α-Cr2O3
functional: derived from harmonic phonons (r2SCAN+U, with PBEsol+U's Born charges)
r2SCAN+U lattice heat capacity per unit volume at 298 K in the harmonic approximation: 2.99 MJ/(m³·K)

monoclinic Li3UF6 in C2/m
functional: derived from harmonic phonons (r2SCAN+U, with PBEsol+U's Born charges)
r2SCAN+U lattice heat capacity per unit volume at 298 K in the harmonic approximation: 3.22 MJ/(m³·K)